Crystal  Symmetry  Theory  Shear modulus μ [GPa]  Elastic modulus (E) [GPa]  lab value
Sr3Ga2As4  C2/c  r2SCAN+rVV10  29  73  -
Bi2Mg2Ba  P-3m1  DFT-r2SCAN  24  59  -
GaTa3C2  P63/mmc  DFT-r2SCAN  160  394  -
BaMg2O3  P-3m1  DFT-r2SCAN  60  153  -
trirutile-type NiSb2O6  -  r2SCAN+U  103  263  -
Rh2InS4  Fd-3m  DFT-r2SCAN  24  65  -
GaSc3C3  Pmma  r2SCAN+rVV10  66  163  -
V3Ti2Li3O10  C2/m  r2SCAN+U  59  149  -
Cs2TeSe4  C2/m  r2SCAN+rVV10  10  25  -
CuBa2O2Br2  I4/mmm  r2SCAN+rVV10  29  73  -
PdNi2Hf2  I4/mmm  DFT-r2SCAN  56  151  -
Pt2Sc2O7  Fd-3m  DFT-r2SCAN  116  297  -
CrAcSrO4  I4mm  DFT-r2SCAN  84  212  -
double perovskite ReMnCa2O6  P21/c  DFT-r2SCAN  64  164  -
Al2GaPd5  Cmmm  DFT-r2SCAN  62  165  -
Th2Tl  I4/mcm  DFT-r2SCAN  28  74  -
Ga3CuHf3  C2/m  r2SCAN+rVV10  79  200  -
Sb4As2Se3  P-3m1  r2SCAN+rVV10  21  53  -
B1 ZrC  -  DFT (LDA)  177  428  shear modulus 172 GPa (single crystal, 298 K, carbon-deficient, C/Zr 0.89-0.94), Young's modulus 388 GPa (polycrystal, 298 K)
In17CrMo3O36  P1  DFT-r2SCAN  56  150  -
VPb15S48  P1  r2SCAN+rVV10  9  23  -
Cu3IrMg2  R-3m  DFT-r2SCAN  52  139  -
ZnSr4Si3  Amm2  DFT-r2SCAN  30  72  -
GdCsSiS4  P212121  DFT-r2SCAN  14  34  -
CrNb2B2  P4/mbm  DFT-PBEsol  203  490  -
Zr2HfN4  Pnma  DFT-r2SCAN  101  262  -
trirutile WTaLiO6  -  r2SCAN+rVV10  73  184  -
Al5La  P6/mmm  DFT-r2SCAN  37  95  -
SrCa3Ni4(SO4)8  C2  r2SCAN+U  39  98  -
SrSiO3  P212121  DFT-r2SCAN  38  94  -
Nb2NiP  P21/m  DFT-r2SCAN  118  301  -
Sc2GeSe4  Fd-3m  r2SCAN+rVV10  8  24  -